First-principles data

RhCl₃·CH₃CH(CH₃)OH adduct preceding gas-phase protolysis to Rh(CH₃CH(CH₃)O)Cl₂ and HCl, singlet spin state | ωB97X-D3(BJ) | interatomic distance R(Rh-Cl) for the bond cleaved during the reaction 2.20 Å | Mayer bond order for the rhodium–chlorine bond that undergoes cleavage in the reaction 1.01 | interatomic distance R(H-O) for the bond cleaved during the reaction 0.97 Å | Mayer bond order for the hydrogen–oxygen bond that undergoes cleavage in the reaction 0.92 | Rh-O internuclear distance for the bond formed in going from reactants to products 2.12 Å | Mayer bond order for the rhodium–oxygen bond established in the course of the reaction 0.32
the gas-phase protolysis RhCl3 + CH3CH2OH → Rh(CH3CH2O)Cl2 + HCl | ωB97X-D3(BJ) (remark: a ground state's spin is unsure) | r(Rh–Cl) of the reacting bond in the first reactant 2.16 Å | first-reactant Mayer bond order for the Rh–Cl bond that undergoes reaction 1.09 | first reactant's Hirshfeld charge on rhodium 0.47 e